Within RPBE, an ordered alloy with Zn on 1 of 16 W sites in W [Im-3m] (neutral W15Zn cell of symmetry Pm-3m, in tension along [100], other stresses relaxed) is found to have a true tensile stress (at 15% tensile strain) of 21.8 GPa and a true tensile stress (at 17.5% tensile strain) of 19.9 GPa.
Within DFT-PBEsol, rutile TiO2 codoped with 1 Sc_Ti and 1 Cl_O per 16 f.u. (stress-free Cm structure, most stable atomic arrangement found, ideal rutile cell setting (a ≤ b)) (remark: the same calculation in r2SCAN+rVV10 missed its lab check; the rutile cell can't hold a distortion that may lower it; the cell is polar, so this may be a frozen ferroelectric's response; undoped rutile TiO2 comes out much too soft) is found to have a soft-mode frequency along a of 63 cm-1, a soft-mode frequency along b of 63 cm-1, a soft-mode frequency along c of 75 cm-1, a soft-mode share of the ionic permittivity along a of 0.26, a soft-mode share of the ionic permittivity along b of 0.26 and a soft-mode share of the ionic permittivity along c of 0.32.
Within r²SCAN+rVV10, a rhombohedral HfO2 (111) slab model (space group R3, No. 146, 5 cation layers, no substrate) (indexed on a 5.1 × 5.1 × 5.1 Å cell, with 2 × (O replaced by 2 F) on each face per 44 Å² cell, faces named by its polarization as cut) (remark: not checked against measurements; the film left that phase as it relaxed, and what it became depends on the search) is found to have a mean bond length of O bound to 4 cations (at the polarization's negative face) of 2.23 Å and a mean Bader charge of O bound to 4 cations (at the polarization's negative face) of -1.35 e.
The band of the antisymmetric deformation of CH3 bonded to Al and Mo (the lower in wavenumber of 2 such; one mode per cell) at the reacting site after the step AlMe3 → AlMe2* + Me* on bare molybdenum (110) substrate (slab model with a cell area of 1.1 nm²) was studied in r²SCAN+rVV10 (remark: such values missed their lab check in r2SCAN+rVV10; the product may have lower forms), where its harmonic wavenumber equals 1327 cm-1 and its harmonic wavenumber with D in place of H equals 960 cm-1.
Within harmonic transition-state theory on rev-vdW-DF2, the reaction Si2Cl6* → 2 SiCl3* on Si-terminated PtSi(011) (axes b < a < c) precovered with 5.7 Cl per nm² (periodic surface cell of 1.58 square nanometres) (remark: this method missed its lab check on clean surfaces' barriers; the surface itself rearranges; the layer rearranges into a higher form than its reference, and a lower one may exist; a lower path, on which other bonds change too, may exist; may be too fast, as any rise to the separated fragments isn't counted) is found to have a log10 of the forward rate constant in s⁻¹ (200 °C) of -27.5, a log10 of the forward rate constant in s⁻¹ (300 °C) of -20.7 and a log10 of the forward rate constant in s⁻¹ (400 °C) of -15.9.
Within DFT-PBEsol, rock-salt MgO with 6 Be for Mg in 16 formula units (lowest arrangement found, stress-free, space group P1, pseudocubic axes a ≤ b ≤ c, single domain at 0 K and fixed strain) (remark: the same calculation in r2SCAN+rVV10 missed its lab check; the rock-salt cell is probably only metastable; the rock-salt cell is far from its ideal form; r2SCAN+rVV10 misses the rise in permittivity seen in real (Be,Mg)O films) is found to have a highest principal static permittivity of 24.5.
The complex formed by a sulfur dopant on a phosphorus site and a nitrogen dopant on a phosphorus site in zinc-blende GaP [F-43m] (charge 0, spin 1/2, about Cs symmetry, nucleus: Ga with 1 N at 2.03 Å and 3 P at 2.37 to 2.40 Å, 3.33 Å from the atom with the most spin) was studied in r²SCAN on HSE06 geometries (remark: this charge is never the stable one; the isotropic part lacks core polarization; in a test radical the isotropic part was over 25% off the all-electron value), where its isotropic ⁶⁹Ga hyperfine coupling a equals 340 MHz and its axial ⁶⁹Ga hyperfine coupling b (A∥ = a + 2b) equals 7.74 MHz.
Ag on Ga's site in wurtzite GaN [P63mc] (charge 0, spin 1, about Cs symmetry, nucleus: Ag with 4 N at 2.13 to 2.18 Å, part of the defect, 2.18 Å from the atom with the most spin) was studied in DFT-HSE06, where its net spin on the atom (in its Voronoi cell) equals 0.456 electrons, its net s spin on the atom (in its PAW sphere) equals -0.013 electrons, its net p spin on the atom (in its PAW sphere) equals 0.024 electrons, its net d spin on the atom (in its PAW sphere) equals 0.408 electrons and its net f spin on the atom (in its PAW sphere) equals 0.001 electrons.
Mo transport along the coincidence interface of Ir(111) with SiO2(0001) (α-quartz, O-terminated) (domain-matched at 13:4 surface unit cells, 13.9° twist, SiO2 carrying strains of -0.4% and -0.4%) was studied in RPBE (remark: the same calculation in r2SCAN missed its lab check; an idealized interface), where its migration barrier of the pair of substitutional Mo and a vacancy on Ir sites (along [-101]) equals 2.80 eV and its migration barrier of the pair of substitutional Mo and a vacancy on Ir sites (along [1-21]) equals 2.80 eV.
Within DFT-r2SCAN, a Zn atom (bonded to 4 O; 3.41 Å from the defect) at an O vacancy (charge +2; the missing O was bonded to 4 In; nearest metals In at 2.1 Å, In at 2.2 Å, In at 2.5 Å, In at 2.6 Å and Zn at 3.4 Å) in amorphous In-Ga-Zn-O (In:Ga:Zn = 10:1:1) (remark: such values missed their lab check; a learned potential made the glass) is found to have a quadrupole coupling C_Q of ⁶⁷Zn of 22.2 MHz and a field-gradient asymmetry η of 0.31.
One Kr atom in organosilicate glass (SiCOH) with one methyl group to each Si (modelled as Si22C22O33H66) (at one cell's bottleneck, centred 1.63 Å from the nearest atom of the undisturbed glass, closest contact Kr to H 2.71 Å) was studied in r²SCAN+rVV10 (remark: not checked against measurements; the glass is a bond-switching model), where its barrier to permeation (highest point of the easiest path through the glass, relative to the free gas) equals 0.19 eV, its barrier to diffusion (highest point of the easiest path through the glass, relative to the lowest site) equals 0.39 eV and its zero-point correction to the barrier to permeation equals 0.01 eV.
diffusion of Ag along the (10-12)[1-210] symmetric tilt GB in hcp Ru was studied in DFT-r2SCAN (remark: this method missed its lab check), where its segregation energy from its most stable site in bulk Ru (negative if bound) equals -0.63 eV.
the reaction HCOOH* → COOH* + H* on Ir(111) precovered with 1.9 hfac per nm² (1.61 nm² cell, hfac: hexafluoroacetylacetonate) was studied in rev-vdW-DF2, where its C-H distance in the transition state (breaking bond) equals 1.19 Å, its magnitude of the transition state's imaginary frequency (rigid slab) equals 244 cm-1, its net Bader charge on the adsorbate in the transition state equals -0.07 e and its zero-point correction to the forward barrier equals -0.08 eV.
Within HSE06 ΔSCF, a Si atom (bonded to 3 O at 1.62 to 1.63 Å and 1 Si at 2.55 Å; 1.3 Å from the defect's centre; 5.3 Å into the amorphous SiO2 from the other interface) at an O vacancy (charge 0; 5.5 Å into the amorphous SiO2 from the interface) in a stack of SiO2 on Si0.75Ge0.25(110) strained to Si (remark: atoms' shifts narrowly missed their lab check; one small model of the interface; the frozen core made Si's shifts 12% too large in test molecules; includes this model's interface dipole) is found to have a core-level Si 2p binding-energy shift (relative to the mean line inside the Si0.75Ge0.25 without the defect) of 3.51 eV.
Within PBEsol on rescaled r²SCAN geometries, a freestanding 0.36-nm-thick (101)-oriented thin film of Al3Os2 [I4/mmm] (atomic layers: 6, termination: Al on both faces, as-cut spacing to next Al layer: 0.59 Å, temperature: 300 K, transport direction: [010]) (remark: not checked against measurements) is found to have a ballistic conductance per width (Fermi level shifted by -0.2 eV) of 1.77 G₀/nm, a ballistic conductance per width (Fermi level shifted by -0.1 eV) of 2.52 G₀/nm, a ballistic conductance per width (Fermi level shifted by +0.1 eV) of 2.25 G₀/nm and a ballistic conductance per width (Fermi level shifted by +0.2 eV) of 1.51 G₀/nm.
Within rev-vdW-DF2, Ir substituting for one Ti atom 4.5 Å beneath the Si-terminated (021) surface of C49-TiSi2 (a < c < b axis convention) (remark: this method missed its lab check on pure metals; the real surface would probably be partly covered by its own adatoms) is found to have a substitution energy (Ir taken from solid Ir, Ti returned to solid Ti) of 2.21 eV.
A top Zr atom (originally bonded to 6 F; already out on the surface, 6.4 Å from its lattice site) carrying 1 H (the surface has 1 F fewer) on fluorinated monoclinic ZrO2(-111), with 18.0 F per nm² (in a rebuilt form of the surface, 1.33 nm² cell) was studied in r²SCAN+rVV10 (remark: includes a rearrangement of the surface; the surface has many rebuilt forms, and lower ones may exist; the surface is metastable, as it has a lower form), where its Bader charge of the Zr atom equals 2.74 e, its outward displacement of the Zr atom equals -2.73 Å, its length of the Zr atom's shortest bond to the surface equals 2.02 Å and its number of the Zr atom's remaining bonds to the surface equals 6.
A freestanding 1.28-nm-thick (0001)-oriented thin film of WC [P-6m2] (9 atomic layers, W-terminated on both sides, ordered H adlayer of 6.8 atoms/nm² on the top surface, T = 300 K, transport along [1-100]) was studied in PBEsol + non-self-consistent spin-orbit coupling on rescaled r²SCAN geometries (remark: not checked against measurements), where its ballistic conductance per width equals 7.25 G₀/nm, its ballistic conductance per cross-sectional area equals 0.442 ×10¹⁵ S/m², its ratio to the bulk's ballistic conductance per area equals 1.48, its ratio to the bulk's conductivity (at the same constant relaxation time) equals 1.25 and its ratio to the clean film's ballistic conductance (along the same crystal direction) equals 1.03.
A Ga atom (bonded to 4 O; 3.22 Å from the defect) at interstitial H (charge -1; as H on metal; nearest metals Ga at 1.6 Å, Zn at 2.1 Å, In at 2.8 Å, Zn at 3.0 Å and Zn at 3.2 Å) in amorphous In-Ga-Zn oxide (In:Ga:Zn = 1:2:1) was studied in HSE06 on r²SCAN geometries (remark: such values missed their lab check; a learned potential made the glass; usually not the lowest form at this charge), where its quadrupole coupling C_Q of ⁷¹Ga equals -23.1 MHz.
NH3-mediated hydrolytic cleavage of the Si–Si bond of the silicon model cluster SiH2F-SiH3 in water (extra explicit waters: 3, etchant: 1 M, mechanism: associative) was studied in B3LYP-D4/C-PCM (remark: this method missed its lab check), where its Gibbs energy rise at 25 °C (between the two points that set ωB97M-V's barrier) equals 41.3 kJ/mol.
Sn substituting for Al at the Σ5 (310)[001] symmetric tilt grain boundary in CsCl-type RhAl (most stable site, one solute atom per 0.84 nm²) was studied in DFT-r2SCAN, where its shortest Sn-Rh distance from the solute equals 2.75 Å, its shortest Sn-Al distance from the solute equals 3.03 Å and its Voronoi volume of the Sn solute equals 16.5 Å³.
Ge on Al's site next to S on N's site in wurtzite AlN [P63mc] (charge 0, atom: S with 3 Al at 2.22 to 2.25 Å and 1 Ge at 2.49 Å, part of the defect) was studied in HSE06 ΔSCF on r²SCAN geometries (remark: such values missed their lab check, which had only other elements), where its core-level S 2p binding-energy shift (relative to S on N's site at charge +1) equals -0.75 eV.
An O atom (in O4Ru; bonded to Ru, and to C of the surface) of reacted RuO4 (turned into CH3O4Ru (with CH3 from the slab, on Si)) on α-cristobalite SiO2(101) surface with 4.9 Si-CH3 groups per nm² (surface coverage 0.61 nm⁻²) was studied in r²SCAN ΔSCF on r²SCAN+rVV10 geometries (remark: its lab check passed, but had no case like this; other products may be lower; less sure, as electrons probably drifted into a level that the hole pulls down), where its core-level O 1s binding energy (from the vacuum level of the adsorbate-free surface, calibrated to one measured line) equals 537.63 eV, its core-level O 1s binding-energy shift (relative to the substrate's own line) equals 0.81 eV and its final-state (screening) part of the O 1s shift (relative to the substrate's own line) equals -1.05 eV.
Within B3LYP-D4/C-PCM, the earliest intermediate in the solution-phase (aqueous) Si-Si bond cleavage of SiF3-SiH2F (silicon cluster model) by HF2⁻ (3 further explicit waters, etchant at 1 mol/L, associative path; at this point: adduct) is found to have a Si-Si distance (bond to the leaving group) of 2.340 Å, a Si-O distance (new bond) of 1.670 Å and an angle between the new bond and the bond to the leaving group of 123 degrees.